Calculated properties

Calculations on a (10-10) slab of Ir1 Rh1 Ta1 (space group #194) (film 11.4 angstroms in thickness) with PBEsol yield a DOS near EF (about ±0.2 eV) of 0.682 states/eV per atom.
With HSE06, we obtain for Ba1 Ca1 H2 Mg2 P2 (space group #74) a mass density of 3.041 g/cm^3, a mean nearest-neighbour (NN) spacing of 2.491 angstrom, a cell parameter a of 5.940 angstrom, a b-axis lattice constant of 6.007 angstrom, a c lattice constant of 17.75 angstrom and a mean bond length at the Ba site for 4-fold coordination of 2.640 angstrom.
With HSE12, we obtain for LiCaSb (space group Pnma) a calculated bandgap energy of 1.3 eV.
With PBEsol, we obtain for a neutral Fe-on-Ag antisite in FePd9Ag2 (space group P4/mmm) (24-atom cell) a DOS near EF (about ±0.4 eV) of 0.968 states/eV per atom, a spin polarization P close to the Fermi level of -23.61 %, a net spin magnetic moment per cell of 13.36 μ_B and a largest local magnetic moment (spin contribution) of 3.325 μ_B.